{"compound": "wurtzite AlN", "space_group": "P63mc", "system": "Sn on Al's site, charge 0, spin 1/2, about Cs symmetry, nucleus: Al with 4 N at 1.89 to 1.90 Å, 5.24 Å from the atom with the most spin, mean of 2 alike", "method": "r2SCAN on HSE06 geometries", "remark": "this charge is never the stable one", "quadrupole coupling constant CQ(²⁷Al) [MHz]": 1.67, "Voronoi spin population of the atom [electrons]": 0.003}